Calculated properties

crystal; space group; functional; result
MnZr2TaO8; C2/m; r²SCAN+U; "centroid of the Mn-projected phonon DOS 253 cm^-1; centroid of the Zr-projected phonon DOS 212 cm^-1; centroid of the Ta-projected phonon DOS 165 cm^-1; centroid of the O-projected phonon DOS 429 cm^-1"
MgCdGe2P4; I-4; r2SCAN; "centroid of the Mg-projected phonon DOS 250 cm^-1; centroid of the Cd-projected phonon DOS 100 cm^-1; centroid of the Ge-projected phonon DOS 192 cm^-1; centroid of the P-projected phonon DOS 293 cm^-1"